* Hf3Zr3FeGa2 (space group P-62m): r2SCAN meta-GGA electron occupation of the 5d subshell per hafnium atom 3.0, normalized first moment of the occupied Hf 5d projected density of states about E_F -1.55 eV, electron occupation of the 4d subshell per zirconium atom 3.1, normalized first moment of the occupied Zr 4d projected density of states about E_F -1.67 eV, electron occupation of the 3d subshell per iron atom 6.9, normalized first moment of the occupied Fe 3d projected density of states about E_F -2.00 eV
* rhombohedral Ce₂Co₁₅Al₂ (space group R-3m): r2SCAN meta-GGA electron occupation of the 3p subshell per aluminum atom 2.5, normalized first moment of the occupied Al 3p projected density of states about E_F -4.31 eV
* PrRhGe3 (space group I4mm): r2SCAN meta-GGA electron occupation of the 5d subshell per praseodymium atom 2.2, normalized first moment of the occupied Pr 5d projected density of states about E_F -3.03 eV, electron occupation of the 4d subshell per rhodium atom 8.4, normalized first moment of the occupied Rh 4d projected density of states about E_F -3.25 eV, electron occupation of the 4s subshell per germanium atom 1.4, normalized first moment of the occupied Ge 4s projected density of states about E_F -8.78 eV
* Y6Ge2PSe3 (space group C2/m): r2SCAN meta-GGA electron occupation of the 4d subshell per yttrium atom 2.0, electron occupation of the 4s subshell per germanium atom 1.3, normalized first moment of the occupied Ge 4s projected density of states about E_F -8.25 eV, electron occupation of the 4p subshell per germanium atom 3.3, normalized first moment of the occupied Ge 4p projected density of states about E_F -1.76 eV, electron occupation of the 3p subshell per phosphorus atom 4.0
* BaSr4Ca3 (space group P4/nmm): r2SCAN meta-GGA electron occupation of the 5p subshell per barium atom 6.0, normalized first moment of the occupied Ba 5p projected density of states about E_F -14.47 eV
* hexagonal Mg₄RhPdGe₂ (space group P-6m2): r2SCAN meta-GGA electron occupation of the 4p subshell per germanium atom 3.6, normalized first moment of the occupied Ge 4p projected density of states about E_F -3.37 eV
* monoclinic Hf₄Ti₂Al₃C₃ (space group C2/c): r2SCAN meta-GGA electron occupation of the 5d subshell per hafnium atom 3.0, normalized first moment of the occupied Hf 5d projected density of states about E_F -2.70 eV, electron occupation of the 3d subshell per titanium atom 2.8, normalized first moment of the occupied Ti 3d projected density of states about E_F -2.12 eV, electron occupation of the 3p subshell per aluminum atom 2.3, normalized first moment of the occupied Al 3p projected density of states about E_F -2.39 eV
* orthorhombic HfPd₃In₂ (space group Cmmm): r2SCAN meta-GGA electron occupation of the 5d subshell per hafnium atom 2.8, normalized first moment of the occupied Hf 5d projected density of states about E_F -3.21 eV, electron occupation of the 4d subshell per palladium atom 9.3, normalized first moment of the occupied Pd 4d projected density of states about E_F -3.69 eV, electron occupation of the 5s subshell per indium atom 1.1, normalized first moment of the occupied In 5s projected density of states about E_F -6.50 eV
* monoclinic lead dioxide (PbO₂) (space group C2/m): r2SCAN meta-GGA electron occupation of the 6s subshell per lead atom 1.0, centre of gravity of the occupied Pb 6s states with respect to the top of the valence band -6.76 eV, electron occupation of the 6p subshell per lead atom 0.9, centre of gravity of the occupied Pb 6p states with respect to the top of the valence band -3.02 eV, electron occupation of the 2p subshell per oxygen atom 4.9, centre of gravity of the occupied O 2p states with respect to the top of the valence band -1.78 eV
* triclinic C₂₂H₁₂Cl₂N₂O (space group P-1): r2SCAN+rVV10 electron occupation of the 2p subshell per carbon atom 2.7, centre of gravity of the occupied C 2p states with respect to the top of the valence band -5.20 eV, electron occupation of the 1s subshell per hydrogen atom 0.7, centre of gravity of the occupied H 1s states with respect to the top of the valence band -6.18 eV, electron occupation of the 2p subshell per oxygen atom 4.6, centre of gravity of the occupied O 2p states with respect to the top of the valence band -3.64 eV
* Sc5Mg4Zn2 (space group Pbam): r2SCAN meta-GGA electron occupation of the 3d subshell per scandium atom 2.1, normalized first moment of the occupied Sc 3d projected density of states about E_F -1.05 eV, electron occupation of the 3d subshell per zinc atom 9.9, normalized first moment of the occupied Zn 3d projected density of states about E_F -7.27 eV
* tetragonal La₂BiSb₄ (space group P-4m2): r2SCAN+rVV10 electron occupation of the 5d subshell per lanthanum atom 2.2, electron occupation of the 4f subshell per lanthanum atom 0.2, normalized first moment of the occupied La 4f projected density of states about E_F -1.68 eV, electron occupation of the 6s subshell per bismuth atom 1.9, normalized first moment of the occupied Bi 6s projected density of states about E_F -11.26 eV, electron occupation of the 6p subshell per bismuth atom 2.9
* tetragonal Sr₂Pt₄In₃Sb (space group P-4m2): r2SCAN meta-GGA electron occupation of the 5d subshell per platinum atom 9.2, normalized first moment of the occupied Pt 5d projected density of states about E_F -3.19 eV, electron occupation of the 5s subshell per indium atom 1.4, normalized first moment of the occupied In 5s projected density of states about E_F -5.92 eV, electron occupation of the 5p subshell per indium atom 2.2, normalized first moment of the occupied In 5p projected density of states about E_F -3.10 eV
* monoclinic Fr₂LiF₃ (space group C2/m): r2SCAN meta-GGA electron occupation of the 2p subshell per fluorine atom 5.8, centre of gravity of the occupied F 2p states with respect to the top of the valence band -0.64 eV
* monoclinic V₃Cr₂Ga₂ (space group C2/m): r2SCAN meta-GGA electron occupation of the 4p subshell per gallium atom 2.6, normalized first moment of the occupied Ga 4p projected density of states about E_F -3.04 eV
* orthorhombic potassium metaarsenate (KAsO₃) (space group P2₁2₁2₁): r2SCAN meta-GGA electron occupation of the 3p subshell per potassium atom 6.0, centre of gravity of the occupied K 3p states with respect to the top of the valence band -10.55 eV, electron occupation of the 4s subshell per arsenic atom 0.5, centre of gravity of the occupied As 4s states with respect to the top of the valence band -7.96 eV, electron occupation of the 4p subshell per arsenic atom 1.3, centre of gravity of the occupied As 4p states with respect to the top of the valence band -4.23 eV
* Cu2FeGeS4 (space group I-42m): r2SCAN meta-GGA electron occupation of the 3d subshell per copper atom 9.7, centre of gravity of the occupied Cu 3d states with respect to the top of the valence band -2.01 eV, electron occupation of the 3d subshell per iron atom 6.4, centre of gravity of the occupied Fe 3d states with respect to the top of the valence band -2.97 eV, electron occupation of the 4s subshell per germanium atom 1.3, centre of gravity of the occupied Ge 4s states with respect to the top of the valence band -10.58 eV
* orthorhombic Y₃Sc₃IrGe₂ (space group Amm2): r2SCAN meta-GGA electron occupation of the 4d subshell per yttrium atom 2.1, normalized first moment of the occupied Y 4d projected density of states about E_F -1.81 eV, electron occupation of the 3d subshell per scandium atom 1.7, normalized first moment of the occupied Sc 3d projected density of states about E_F -1.74 eV, electron occupation of the 5d subshell per iridium atom 8.0, normalized first moment of the occupied Ir 5d projected density of states about E_F -2.93 eV
* trigonal rubidium gadolinium bis(molybdate) (RbGdMo₂O₈) (space group P-3m1): r2SCAN meta-GGA electron occupation of the 4p subshell per rubidium atom 6.0, centre of gravity of the occupied Rb 4p states with respect to the top of the valence band -7.93 eV, electron occupation of the 5d subshell per gadolinium atom 1.1, centre of gravity of the occupied Gd 5d states with respect to the top of the valence band -2.33 eV, electron occupation of the 4f subshell per gadolinium atom 7.1, centre of gravity of the occupied Gd 4f states with respect to the top of the valence band -1.60 eV
* Ni3Rh7 (space group P-1): r2SCAN meta-GGA electron occupation of the 3d subshell per nickel atom 8.7, normalized first moment of the occupied Ni 3d projected density of states about E_F -2.15 eV, electron occupation of the 4d subshell per rhodium atom 8.2, normalized first moment of the occupied Rh 4d projected density of states about E_F -3.09 eV
* tetragonal LuPaO₄ (space group P4/mmm): r2SCAN meta-GGA electron occupation of the 5d subshell per lutetium atom 1.1, centre of gravity of the occupied Lu 5d states with respect to the top of the valence band -3.31 eV, electron occupation of the 4f subshell per lutetium atom 14, centre of gravity of the occupied Lu 4f states with respect to the top of the valence band -2.27 eV, electron occupation of the 6d subshell per protactinium atom 1.5, centre of gravity of the occupied Pa 6d states with respect to the top of the valence band -3.97 eV
* tetragonal La₂Rh₄CuP₃ (space group P-4m2): r2SCAN meta-GGA electron occupation of the 5d subshell per lanthanum atom 2.2, normalized first moment of the occupied La 5d projected density of states about E_F -3.07 eV, electron occupation of the 4f subshell per lanthanum atom 0.2, normalized first moment of the occupied La 4f projected density of states about E_F -2.24 eV, electron occupation of the 4d subshell per rhodium atom 8.3, normalized first moment of the occupied Rh 4d projected density of states about E_F -3.12 eV
* orthorhombic TiPt₂Zn₂ (space group Cmmm): r2SCAN meta-GGA electron occupation of the 3d subshell per titanium atom 2.9, normalized first moment of the occupied Ti 3d projected density of states about E_F -2.23 eV, electron occupation of the 5d subshell per platinum atom 9.1, normalized first moment of the occupied Pt 5d projected density of states about E_F -3.85 eV, electron occupation of the 3d subshell per zinc atom 10, normalized first moment of the occupied Zn 3d projected density of states about E_F -7.84 eV
* tetragonal In₃Sn₄ (space group I4/mmm): r2SCAN meta-GGA electron occupation of the 5s subshell per indium atom 1.4, normalized first moment of the occupied In 5s projected density of states about E_F -4.45 eV, electron occupation of the 5p subshell per indium atom 1.7, normalized first moment of the occupied In 5p projected density of states about E_F -3.80 eV, electron occupation of the 5s subshell per tin atom 1.7, normalized first moment of the occupied Sn 5s projected density of states about E_F -6.49 eV